Calculated properties

tetragonal Cs2Tl8LuAl9Ge10O40 (space group No. 81) was studied in HSE06, of the electrons alone, at long wavelengths, where its refractive index equals 1.638 and its optical birefringence equals 0.035.
LiZrSe2 (space group Fd-3m) was studied in r²SCAN, where its formation enthalpy equals -1.52 eV per atom.